At the HSEsol level, a fluorine-for-oxygen substitution adjacent to an interstitial fluorine atom in bixbyite diindium trioxide (global-minimum configuration found for each charge state) (remark: the supercell may bias an open shell's anisotropy; not checked against measurements) shows a minimum principal component of the elastic dipole tensor, charge state +1, Fermi level at the valence band maximum (positive for expansion) of 5.7 eV, an intermediate principal component of the defect elastic dipole in charge state +1, Fermi energy at the valence-band maximum, positive for a defect that expands the host of 9.7 eV and a most positive principal value of the elastic dipole tensor for charge state +1, Fermi level pinned at the VBM (positive for an expansive defect) of 13.8 eV.

According to DFT (r2SCAN), C on Si's site next to a vacancy of Si in diamond cubic Si [Fd-3m] (in its lowest form at each charge) has a minimum principal component of the elastic dipole tensor, charge state -1, Fermi level at the valence band maximum (positive for expansion) of -34.3 eV, an intermediate principal component of the defect elastic dipole in charge state -1, Fermi energy at the valence-band maximum, positive for a defect that expands the host of -18.3 eV and a most positive principal value of the elastic dipole tensor for charge state -1, Fermi level pinned at the VBM (positive for an expansive defect) of -4.3 eV.

According to DFT (PBEsol), a cadmium-for-copper substitution in θ-copper dialuminide (remark: not checked against measurements) has a P_min, lowest principal value of the elastic dipole tensor P_ij (P > 0 for expansion) of 8.6 eV, an intermediate eigenvalue of the elastic dipole tensor (positive for lattice expansion) of 8.6 eV and a P_1 (elastic dipole principal values ordered P_1 ≥ P_2 ≥ P_3, positive for dilatation of the crystal) of 10.8 eV.

At the hybrid DFT (HSE06) level, a nitrogen-site vacancy in beta-trisilicon tetranitride [P6₃/m] (global-minimum configuration found for each charge state) (remark: not checked against measurements) shows a minimum principal component of the elastic dipole tensor, charge state +1, Fermi level at the valence band maximum (positive for expansion) of -5.0 eV, an intermediate principal component of the defect elastic dipole in charge state +1, Fermi energy at the valence-band maximum, positive for a defect that expands the host of -5.0 eV and a most positive principal value of the elastic dipole tensor for charge state +1, Fermi level pinned at the VBM (positive for an expansive defect) of -3.8 eV.

At the DFT (PBEsol) level, an interstitial indium atom in hafnium(IV) oxide (HfO₂) [Pca2₁] (ground-state configuration along the migration path) (remark: depends on the cell's size; not checked against measurements) shows a minimum principal component of the elastic dipole tensor, charge state +3, Fermi level at the valence band maximum (positive for expansion) of 23.7 eV, an intermediate principal component of the defect elastic dipole in charge state +3, Fermi energy at the valence-band maximum, positive for a defect that expands the host of 27.8 eV and a most positive principal value of the elastic dipole tensor for charge state +3, Fermi level pinned at the VBM (positive for an expansive defect) of 43.6 eV.

At the hybrid DFT (HSE06) level, an interstitial hydrogen atom in 4H-carborundum (global-minimum configuration found for each charge state) (remark: not checked against measurements) shows a minimum principal component of the elastic dipole tensor, charge state +1, Fermi level at the valence band maximum (positive for expansion) of -0.4 eV, an intermediate principal component of the defect elastic dipole in charge state +1, Fermi energy at the valence-band maximum, positive for a defect that expands the host of 1.8 eV and a most positive principal value of the elastic dipole tensor for charge state +1, Fermi level pinned at the VBM (positive for an expansive defect) of 6.9 eV.

At the hybrid DFT (HSE06) level, Li on Zn's site next to Si on Ga's site in InGaZnO4 [P2/m] (with its cations ordered, in its lowest form at each charge) (remark: the supercell may bias an open shell's anisotropy; not checked against measurements) shows a minimum principal component of the elastic dipole tensor, charge state +1, Fermi level at the valence band maximum (positive for expansion) of -10.1 eV, an intermediate principal component of the defect elastic dipole in charge state +1, Fermi energy at the valence-band maximum, positive for a defect that expands the host of -3.6 eV and a most positive principal value of the elastic dipole tensor for charge state +1, Fermi level pinned at the VBM (positive for an expansive defect) of 4.6 eV.

At the RPBE level, a substitutional palladium impurity adjacent to a vacancy in molybdenum (Mo) [Im3̄m] (ground-state configuration along the migration path) (remark: the same calculation in PBEsol missed its lab check) shows a P_min, lowest principal value of the elastic dipole tensor P_ij (P > 0 for expansion) of -12.0 eV, an intermediate eigenvalue of the elastic dipole tensor (positive for lattice expansion) of -9.0 eV and a P_1 (elastic dipole principal values ordered P_1 ≥ P_2 ≥ P_3, positive for dilatation of the crystal) of -9.0 eV.